Computed values

wurtz-stannite ZnCu2SiS4, Ga incorporated on the Cu sublattice, 1 out of 8 by DFT-HSE06 => substitutional energy 1.75 eV
tetragonal Pd9Hf2Mg [P4/mmm] by HISS => density of states within about 0.4 eV of the Fermi energy 0.223 states/eV per atom
tetragonal Ti2Ca2BaH14 [I4/mmm], neutral H-site vacancy (4-fold site), 38 atoms per supercell by DFT-PBEsol => cell spin magnetic moment 1 μB, maximum local spin moment 0.225 μB
orthorhombic Hg3Zn3Ni8Ge2 [Amm2] by DFT-HSE06 (remark: doubtful: it includes the strain energy of another functional's geometry) => ΔE_f -0.03 eV atom⁻¹